DFT results

- N2S3O (Cc): r2SCAN+rVV10 elastic shear modulus 6 GPa, E-modulus 15 GPa
- Co2ThGe2 (#139): DFT (r2SCAN) elastic shear modulus 75 GPa, E-modulus 192 GPa
- Tl3NaTe2 (#12): r2SCAN+rVV10 elastic shear modulus 4 GPa, E-modulus 10 GPa
- ThPd4 (Imma): DFT (r2SCAN) elastic shear modulus 37 GPa, E-modulus 104 GPa
- Al3Mn (#221): DFT (r2SCAN) elastic shear modulus 65 GPa
- L12 InNi3: DFT (r2SCAN) elastic shear modulus 77 GPa, E-modulus 201 GPa
- Ga2Ge4O11 (P-1): r2SCAN+rVV10 elastic shear modulus 35 GPa, E-modulus 85 GPa
- NbBa2O4 (#139): DFT (r2SCAN) elastic shear modulus 55 GPa, E-modulus 143 GPa
- InY2 (#194): r2SCAN+rVV10 elastic shear modulus 31 GPa, E-modulus 79 GPa
- Ti3Y5N8 (#166): DFT (r2SCAN) elastic shear modulus 147 GPa, E-modulus 355 GPa
- Hg3Te2Br2 (#199): r2SCAN+rVV10 elastic shear modulus 6 GPa, E-modulus 17 GPa
- SrHfB2O6 (#148): DFT (r2SCAN) elastic shear modulus 51 GPa, E-modulus 132 GPa
- AsCl2F (Pnma): DFT (r2SCAN) elastic shear modulus 3 GPa, E-modulus 8 GPa
- Sc2AsTe (#194): DFT (r2SCAN) elastic shear modulus 54 GPa, E-modulus 132 GPa
- Ti3C2S (#194): r2SCAN+rVV10 elastic shear modulus 159 GPa, E-modulus 382 GPa
- ZnSc4 (#12): DFT-PBEsol elastic shear modulus 31 GPa, E-modulus 79 GPa
- PbSn4Te5 (I4/mmm): r2SCAN+rVV10 elastic shear modulus 31 GPa, E-modulus 75 GPa
- ScMnBi2O6 (#15): r2SCAN+U elastic shear modulus 61 GPa, E-modulus 151 GPa
- Pd5HgZn2 (I4/mmm): r2SCAN+rVV10 elastic shear modulus 53 GPa, E-modulus 144 GPa
- Mn5Ga3 (Cmmm): DFT (r2SCAN) elastic shear modulus 55 GPa, E-modulus 135 GPa
- InBiO4 (#65): DFT (r2SCAN) elastic shear modulus 65 GPa, E-modulus 172 GPa
- ringwoodite (Mg2SiO4): DFT (r2SCAN) elastic shear modulus 129 GPa, E-modulus 316 GPa [observed: shear modulus 119 GPa (ringwoodite, anhydrous); Mg2SiO4 (orthorhombic, Pnma): Young's modulus 201 GPa (polycrystal, 293 K, isotropic average from single-crystal data)]
- ZrBa4N4 (#2): DFT (r2SCAN) elastic shear modulus 20 GPa, E-modulus 54 GPa
- Sn6TlAu12 (#148): r2SCAN+rVV10 elastic shear modulus 18 GPa, E-modulus 51 GPa
- W2TiGe6 (#21): DFT (r2SCAN) elastic shear modulus 117 GPa, E-modulus 285 GPa
- FeTb2C4 (#72): DFT (r2SCAN) elastic shear modulus 69 GPa, E-modulus 180 GPa
- Heusler Co2MnSi (Fm-3m): DFT (r2SCAN) elastic shear modulus 129 GPa, E-modulus 328 GPa
- InMgCuTe3 (#122): DFT (r2SCAN) elastic shear modulus 18 GPa, E-modulus 48 GPa
- B2CS (#122): r2SCAN+rVV10 elastic shear modulus 226 GPa, E-modulus 506 GPa
- ZnLa3Si2 (#63): r2SCAN+rVV10 elastic shear modulus 37 GPa, E-modulus 92 GPa
- AlGaTi4N2 (#187): DFT (r2SCAN) elastic shear modulus 124 GPa, E-modulus 300 GPa
- Y2In3 (Fdd2): DFT (r2SCAN) elastic shear modulus 34 GPa, E-modulus 88 GPa